First-principles data

[DFT-r2SCAN] La4Zn (I4/mmm): field gradient Vzz (Zn) = -1.39 ×10²¹ V/m², quadrupole coupling size (Zn) = 4.10 MHz, highest NQR line (Zn) = 1.23 MHz